Computed values

wurtzite GaN (P63mc), Er on Ga's site, neutral by r²SCAN → separation between the erbium atom and each of its 3 nearest nitrogen atoms 2.15 angstrom, radial force constant k_r between Er and each of its 3 nearest N neighbours 11.7 eV/Å², Er–N distance (4th nearest N atom) 2.17 angstrom, spring constant along the line from erbium to the 4th closest nitrogen atom 10.3 eV/Å²